{"compound": "Si28B6P4O75 model of BPSG with three B and two P for every 14 Si", "system": "reaction P-O + CH3OH → P-OCH3 + H-O of one molecule with one P-O bond, 1.56 Å P–O bond, the one site taken for a low TS, attacked P neighbours 4 O, leaving O neighbours 1 P and 1 Si, 147° to the bond, IS with the molecule adjacent", "method": "r2SCAN+rVV10", "remark": "the glass is a bond-switching model", "internuclear distance r between the attacked phosphorus and the leaving oxygen [angstrom]": 1.56, "P–O distance (attacked atom to the molecule's O) [angstrom]": 4.03, "r(O_mol···H_transferred) [angstrom]": 0.97, "O(leaving)–H(transferred) distance [angstrom]": 5.63}